DFT results

## As–Mo pair (neutral atoms, isolated), ΔE = E_pair − ΣE_atom, lowest electronic state identified
scalar-relativistic CCSD(T) results
remark: not checked against measurements
interatomic potential energy U(r) at r = 1.8 Å: 1.210 eV
interatomic potential energy U(r) at r = 2 Å: -1.700 eV
interatomic potential energy U(r) at r = 2.2 Å: -2.424 eV

## an isolated pair of neutral Si and Te atoms, lowest electronic state found, relative to the separate atoms
scalar-relativistic PBE0 results
remark: not checked against measurements
interatomic potential energy U(r) at r = 1.2 Å: 55.49 eV
interatomic potential energy U(r) at r = 1.3 Å: 37.03 eV
interatomic potential energy U(r) at r = 1.4 Å: 23.85 eV
interatomic potential energy U(r) at r = 1.5 Å: 14.37 eV
interatomic potential energy U(r) at r = 1.6 Å: 7.641 eV
interatomic potential energy U(r) at r = 1.8 Å: -0.206 eV